DFT results

## WF₆ on clean IrO₂(110), non-dissociative adsorption, θ = 0.83 nm⁻²
r2SCAN+rVV10 results
remark: partly dissociated, with a bond stretched by over 18%; the thin slab distorts
minimum F-Ir distance between adsorbate F and surface Ir: 1.99 Å
minimum W-O distance between adsorbate W and surface O: 1.96 Å
largest Δr(W–F) upon adsorption: 0.413 Å